Computed values

* Si(110):H with one Si–H bond per top-layer atom, reaction SiH3Me → SiH2Me* + H* (opening one of the surface's Si-Si bonds; SiH3Me = methylsilane), 1.25 nm² surface unit cell: rev-vdW-DF2//r2SCAN+rVV10 (remark: not checked against measurements) energy change of reaction from isolated reactants to adsorbed products 0.83 eV
* the gas-phase addition WOCl4 + CH3OH → W(CH3O)(OH)Cl4: ωB97X-D3(BJ) q_Hirshfeld(W) in the first reactant 0.69 e, R_H–O (reacting bond in reactant 2) 0.96 Å, Mayer bond index for the H-O bond that reacts in the second reactant 0.98
* amorphous InGaZnO4 of low density (4.75 g/cm³), O atom (bonded to 1 In, 1 Ga and 2 Zn; 3.32 Å from the defect) at an O vacancy (charge +2; the missing O was bonded to 2 In and 1 Zn; nearest metals In at 2.2 Å, Zn at 2.3 Å, In at 2.4 Å, Ga at 3.2 Å and In at 3.5 Å): LAK on r2SCAN geometries (remark: such values missed their lab check; a learned potential made the glass; includes a lasting rearrangement of the glass) NQCC C_Q for ¹⁷O 3.18 MHz
* zircon-type HfSiO4, O-site vacancy, charge 0, atom: Hf with 7 O at 2.10 to 2.25 Å, 2.1 Å from the defect: DFT-r2SCAN (remark: the vacancy's electrons may be shared out unevenly) ground-state Bader charge of Hf 2.64 e, change in Hf Bader charge relative to the perfect crystal -0.10 e
* Ge_Te in free-standing monolayer 2H-MoTe2: dielectric-dependent range-separated hybrid r2SCAN stable defect charge q (EF = midgap) 0.00 e, maximum stable defect charge q_max 1 e, most negative stable charge state -1 e
* CO2 adsorbed on TiN(111), with a full layer of NH in the places of the next N, coverage 1.08 per nm², intact: r2SCAN+rVV10 (remark: an idealized termination; at best metastable, as a reacted form is lower in r2SCAN+rVV10) shortest non-bonded adsorbate C to surface H distance 2.60 Å, largest adsorption-induced change in C-O bond length 0.001 Å
* clean (110) surface of W, reaction Cl* + H* → HCl (ligand's removal by adsorbed hydrogen; following HCl → Cl* + H*), surface cell area 1.13 nm²: rev-vdW-DF2//r2SCAN+rVV10 (remark: not checked against measurements) activation energy barrier (Ea) 2.36 eV, Eb,rev referenced to the adsorbed products 0.01 eV, overall energy barrier including desorption (largest rise from any state to a later one) 2.69 eV
* aluminum nitride AlN, Si-for-Al substitution, charge 0, spin 1/2, about Cs symmetry, nucleus: N with 1 Si at 1.81 Å and 3 Al at 1.90 to 1.92 Å, 1.81 Å from the atom with the most spin: DFT-HSE06 (remark: this charge is never the stable one) a_iso(¹⁴N) 37.2 MHz, ¹⁴N anisotropic hyperfine constant b (A∥ = a + 2b) 1.31 MHz, quadrupolar coupling constant CQ for nitrogen-14 1.01 MHz, η 0.46, Voronoi spin population of the atom 0.056 electrons, Ns↑ − Ns↓ in the atom's PAW sphere 0.011 electrons
* H2F3⁻-mediated Si–O bond scission in the SiO2 model cluster Si(OH)3-OSiH3 in water, 3 additional explicit water molecules, 1 M etchant, associative mechanism: r2SCAN-D4/SMD//B3LYP-D4 (remark: this method missed its lab check) Gibbs free energy of the reactant complex relative to the separated reactants at 25 °C -4.5 kJ mol⁻¹, activation free energy ΔG‡ from the isolated reactants to TS1 at 25 °C (H transfer with formation of the Si-F bond) 45.1 kJ mol⁻¹, ΔG(INT1, adduct) at 25 °C relative to separated reactants 14.1 kJ mol⁻¹, G_rel of the 2nd TS (H transfer, 25 °C, reference: reactants at infinite separation) 20.2 kJ mol⁻¹, Gibbs free energy change from the separated reactants to the second intermediate, an adduct, at 25 °C 18.2 kJ mol⁻¹, G(TS3, H transfer) − G(isolated reactants) at 25 °C 28.2 kJ mol⁻¹
* amorphous HfO2 with 6.7 OH per 100 Å² of surface, reaction Hf(NMe2)4 → HfC8H24N4(H)* (in which the surface's O-H bond parts, with what it took from the surface in brackets; Hf(NMe2)4 = tetrakis(dimethylamido)hafnium) at a full inhibitor layer of benzenethiol (bound by PhSH + OH* → C6H5S* + H2O; 4.2 per nm²), surface cell area 1.19 nm², p = 10 Pa: transition-state theory on HSE06-D3(BJ)//r2SCAN+rVV10 (remark: not checked against measurements; a product has no bond to the surface, and might desorb; an unconfirmed saddle; one patch of a glass that a learned potential made; other bonds change too; with estimated vibrations) log10 kr (reverse reaction, kr in s⁻¹) at 250 °C -1.0
* β-phase Si3N4 (0001) surface with areal densities of 6.0 NH2/nm² and 6.0 NH/nm², band of the symmetric N-H stretch of weakly hydrogen-bonded NH2 bonded to Si (one mode per cell) at the reacting site after the step N-H* + HfCp(NMe2)3 → N-Hf(C5H5)(NMe2)2* + HNMe2, 1.5 nm² supercell: rev-vdW-DF2 (remark: such values missed their lab check in r2SCAN+rVV10; the product may have lower forms) harmonic frequency ω 3385 cm-1
* 4H-SiC, Pb-for-C substitution, substitution at the 2b Wyckoff site, 4-fold coordinated by silicon, mean distance 1.88 Å, chemical potentials set to those of the pure elements: rev-vdW-DF2 with HSE06 band edges (remark: not converged with the cell's size; not checked against measurements) defect formation energy E^f for a mid-gap Fermi level 9.63 eV, q minimizing the formation energy E_f(q) at EF = Eg/2 above the VBM 0.00 e
* zirconium nitride ZrN in #225, pure shear stress on the (001) plane in the [110] direction: DFT-r2SCAN elastic strain energy per atom at a shear strain of 1.4% 0.9 meV per atom, elastic strain energy per atom at a shear strain of 3.5% 5.9 meV per atom, elastic strain energy per atom at a shear strain of 7% 23.6 meV per atom, elastic strain energy per atom at a shear strain of 10.5% 53.8 meV per atom, elastic strain energy per atom at a shear strain of 14% 96.6 meV per atom, elastic strain energy per atom at a shear strain of 17.5% 151.5 meV per atom
* cobalt silicide CoSi in #198, Ar-for-Si substitution: PBEsol + defect scattering theory (remark: not checked against measurements; only the initial slope, as a whole at.% may add far less; it's magnetic in only some functionals; may not be converged with the cell's size) Δρ0/c in the dilute limit 1390 μΩ cm per at.%
* amorphous InGaZnO_x (In/Ga/Zn molar ratio 3/1/2), O atom (bonded to 1 In, 1 Ga and 2 Zn; 2.61 Å from the defect) at interstitial H (charge -1; as H on metal; nearest metals In at 1.7 Å, Ga at 1.9 Å, Zn at 2.9 Å, Ga at 3.0 Å and Ga at 3.2 Å): HSE06 on r2SCAN geometries (remark: such values missed their lab check; a learned potential made the glass; usually not the lowest form at this charge) NQCC C_Q for ¹⁷O -3.01 MHz
* non-crystalline SiO2 with an areal fluorine density of 4.1 atoms nm⁻², reaction F* + RuO4 → RuO4F* (bound by one of its O in the place of that F), surface cell area 1.45 nm², p = 10 Pa: transition-state theory on HSE06-D3(BJ)//r2SCAN+rVV10 (remark: r2SCAN+rVV10 missed its lab check on sticking probabilities; one patch of a glass that a learned potential made; the saddle may be that of another motion; the slab has a lower form; with estimated vibrations) decadic logarithm of the rate coefficient in s⁻¹ for reaction out of the adsorbed state at 250 °C -5.6
* reaction Mo((CH3)3CN)2(N(CH3)2)2(g) + 2 SiH2I2(g) → MoSi2(s) + (CH3)3CNH2(g) + CH3C(CH2)CH3(g) + 2 CH3NCH2(g) + 1/2 H2(g) + 1/2 N2(g) + 4 HI(g): optB88-vdW//rev-vdW-DF2 (remark: this method missed its lab check, putting depositions too far uphill) reaction energy from total electronic energies 3.97 eV, reaction free energy ΔG(T = 200 °C, pi = 1 bar for each gas) -0.49 eV, reaction free energy ΔG(T = 300 °C, pi = 1 bar for each gas) -1.30 eV, reaction free energy ΔG(T = 400 °C, pi = 1 bar for each gas) -2.12 eV
* gas-phase oxidative addition of SiH2Cl2 to Ir(acac) to give Ir(SiH2Cl)(acac)Cl, acac: acetylacetonate: r2SCAN-D4//ωB97X-D3(BJ) (remark: the same calculation in ωB97M-V missed its lab check on transition metals' reaction enthalpies) enthalpy change from reactants to products at 298 K -257.1 kJ mol⁻¹
* 5-layer stack of WS2 in AbA CaC AbA BaB AbA stacking, anion positions in capital letters, lowest atomic plane first: r2SCAN+rVV10 (remark: not checked against measurements) binding energy per interface between layers 22.52 meV Å⁻², electrostatic potential jump from the vacuum below to the vacuum above -1.0 mV, out-of-plane dipole moment per unit area P_2D (positive upward) -0.009 pC/m
* amorphous Al2O3 with 7.2 OH per 100 Å² of surface, reaction O-[C3H9Si]* + HfCl4 → O-HfCl3* + [C3H9Si]Cl at a full inhibitor layer of (dimethylamino)trimethylsilane (bound by SiMe3(NMe2) + H* → SiC3H9* + C2H7N; 2.7 per nm²), 1.11 nm² surface unit cell: rev-vdW-DF2//r2SCAN+rVV10 (remark: not checked against measurements; one patch of a glass that a learned potential made; the slab has a lower form) ETS relative to the separated reactants 0.60 eV, transition-state energy relative to the adsorbed state 1.11 eV, energy change of reaction from isolated reactants to adsorbed products -0.25 eV, reaction energy from the separated reactants to the separated products -0.64 eV
* gas-phase reaction ZnHBr → Zn + HBr: CCSD(T)//PBE0-D3(BJ) (remark: not checked against measurements) reaction enthalpy change, ΔH_rxn (298 K) 131.3 kJ mol⁻¹
* isolated neutral Hf–Pt diatomic system, pair energy minus the sum of the isolated-atom energies, lowest state found: scalar-relativistic MP2 (remark: not checked against measurements; lacks spin-orbit coupling, which matters here; far from CCSD(T), as second order isn't enough) interaction energy at a separation of 1.6 Å 8.082 eV, interaction energy at a separation of 1.8 Å -2.407 eV, interaction energy at a separation of 2 Å -6.142 eV
* Au4Al in P213, r2SCAN structure: r2SCAN+SOC Fermi velocity averaged over the Fermi surface 5.57 ×10⁵ m/s
* monoclinic HfO2, space group P21/c, anion-doped with nitrogen (6.25% of anion sites) and containing 3.12% compensating oxygen vacancies, unstrained Hf32O58N4 supercell: DFT (LDA) (remark: not checked against measurements) energy referenced to the polar Pca21 structure -57.4 meV per formula unit
* N at the Σ3 symmetric tilt boundary with (111) boundary plane and [1-10] tilt axis in fcc Ir, 1 solute atom per 0.77 nm²: RPBE (remark: only its sign in r2SCAN was checked against measurements) Δ(2γ_int) per solute atom in the Rice-Wang model, solute at its most stable site on either fracture surface (negative = embrittling) -2.99 eV
* the reaction CH3C(O)N* → CH2C(O)N* + H* on Cu(111): optB88-vdW//rev-vdW-DF2 (remark: not checked against measurements) reaction energy for separately adsorbed reactants and products 1.37 eV
* gas-phase reaction Ta(nPr)Cl4 → TaCl4 + nPr: CCSD(T)//PBE0-D3(BJ) bond dissociation enthalpy at 298 K 220.5 kJ mol⁻¹
* Ru-Al compound RuAl in #221, step edge parallel to [1-11] between (110) terraces, 1 ML high, unreconstructed: RPBE on rescaled PBEsol geometries (remark: the same calculation in r2SCAN+rVV10 missed its lab check) step formation energy β per unit length extrapolated to infinite terrace width from 6.1–13.4 Å wide terraces 139.0 meV/Å
* gas-phase reaction ZnHEt → ZnH + Et: a collision-limit estimate on ωB97M-V//PBE0-D3(BJ) (remark: not checked against measurements) log10 of the upper limit to the high-pressure-limit rate constant (s⁻¹) at 200 °C -12.7, log10 of the upper limit to the high-pressure-limit rate constant (s⁻¹) at 300 °C -7.3, log10 of the upper limit to the high-pressure-limit rate constant (s⁻¹) at 400 °C -3.6
* diamond-cubic Ge in Fd-3m, vacancy of Ge next to interstitial F, at the measured lattice, charge +1, atom: Ge with 1 F at 1.84 Å and 3 Ge at 2.42 to 2.46 Å, 1.8 Å from the defect: r2SCAN ΔSCF (remark: such values missed their lab check; one k-point can split like atoms by about 0.3 eV) ΔEB(Ge 2p) relative to the perfect crystal 0.78 eV, initial-state Ge 2p binding-energy shift with respect to the pristine crystal 0.52 eV, final-state contribution to the Ge 2p core-level shift relative to the perfect crystal 0.26 eV
* gas-phase reaction TiCp2(NEt2)2 → TiCp2(NEt2) + NEt2: a collision-limit estimate on r2SCAN-D4//PBE0-D3(BJ) (remark: not checked against measurements) log10 of the upper limit to the high-pressure-limit rate constant (s⁻¹) at 200 °C 3.3, log10 of the upper limit to the high-pressure-limit rate constant (s⁻¹) at 300 °C 6.4, log10 of the upper limit to the high-pressure-limit rate constant (s⁻¹) at 400 °C 8.5
* melt-quenched TaN film of about 10 Å thickness between two fcc Rh(111) crystals, the lowest in energy of 3 small samples, listed from the bottom up, close-packed rows parallel, the two leads twinned: LAK + Landauer transport (remark: the same calculation in r2SCAN missed its lab check on sharp joins of pure metals; a learned potential made the glass; the film is partly ordered) area-specific resistance 6.91 fΩ m², average electron reflection coefficient 93.9 %, Landauer conductance per unit area 0.1360 ×10¹⁵ S/m²